{"formula": "antimony telluroiodide", "sg": "C2/m", "case": "n-type carriers", "xc": "r2SCAN + SOC", "remark": "The undoped crystal's own electrons and holes change the coefficient by 10 μV/K or more up to 10¹⁸ per cm³ at 900 K, and the second set's often at heavier doping and lower temperature too. Those values hang on the gap, and on giving electrons and holes the same relaxation time. r2SCAN usually makes a gap too narrow. HSE06 gives these bands a gap of 1.04 eV", "Seebeck coefficient (1e+18 cm⁻³ doping, 300 K) [uV/K]": -406, "Seebeck coefficient (1e+19 cm⁻³ doping, 300 K) [uV/K]": -212, "Seebeck coefficient (1e+20 cm⁻³ doping, 300 K) [uV/K]": -69, "Seebeck coefficient (1e+21 cm⁻³ doping, 300 K) [uV/K]": -25}
{"formula": "LaSc3S6", "sg": "P21/m", "case": "electrons", "xc": "HSE06 + SOC", "Seebeck coefficient (1e+18 cm⁻³ doping, 900 K) [uV/K]": -589, "Seebeck coefficient (1e+19 cm⁻³ doping, 900 K) [uV/K]": -391, "Seebeck coefficient (1e+20 cm⁻³ doping, 900 K) [uV/K]": -199, "Seebeck coefficient (1e+21 cm⁻³ doping, 900 K) [uV/K]": -52}
{"formula": "chalcopyrite magnesium germanium arsenide", "xc": "r2SCAN + SOC", "undoped electrical conductivity over relaxation time along the a axis at 600 K [×10¹⁸ per Ω m s]": 2.7e-05, "undoped electrical conductivity over relaxation time along the a axis at 900 K [×10¹⁸ per Ω m s]": 0.0028, "c-axis electrical conductivity per relaxation time σ/τ of the undoped material at 600 K [×10¹⁸ per Ω m s]": 3.1e-05, "c-axis electrical conductivity per relaxation time σ/τ of the undoped material at 900 K [×10¹⁸ per Ω m s]": 0.0031}
{"formula": "YMgInS4", "sg": "Imma", "xc": "r2SCAN", "ω_max [cm^-1]": 380, "highest Γ-point LO phonon wavenumber [cm^-1]": 380, "mean vibrational frequency [cm^-1]": 201, "equivalent Debye temperature for the first phonon frequency moment [K]": 386, "largest gap in the vibrational density of states (VDOS) [cm^-1]": 0, "zero-point energy [meV/atom]": 37.4}
{"formula": "cesium tin fluoride", "sg": "Pnma", "case": "n-type carriers", "xc": "HSE06 + SOC", "Seebeck coefficient (1e+18 cm⁻³ doping, 600 K) [uV/K]": -692, "Seebeck coefficient (1e+19 cm⁻³ doping, 600 K) [uV/K]": -494, "Seebeck coefficient (1e+20 cm⁻³ doping, 600 K) [uV/K]": -299, "Seebeck coefficient (1e+21 cm⁻³ doping, 600 K) [uV/K]": -123}
{"formula": "RaHg2F8", "sg": "I422", "xc": "r2SCAN", "remark": "has imaginary modes; without LO-TO splitting", "highest Γ-point phonon frequency [cm^-1]": 483}
{"formula": "AgZn2GaS4", "sg": "I-42m", "case": "temp. 600 K", "xc": "r2SCAN", "lattice thermal conductivity [W/(m K)]": 2.0, "isotope-pure lattice thermal conductivity (LTC) [W/(m K)]": 2.0, "lattice thermal conductivity including grain-boundary scattering (100 nm grains) [W/(m K)]": 1.4, "lattice heat diffusivity [mm²/s]": 1.0, "isochoric heat capacity per unit volume [MJ/(m³ K)]": 1.97, "heat-capacity-weighted anharmonic phonon linewidth as a percentage of frequency": 4.1}
{"formula": "CaZrSi2O7", "sg": "C2", "xc": "r2SCAN", "mean longitudinal optical phonon energy [meV]": 70}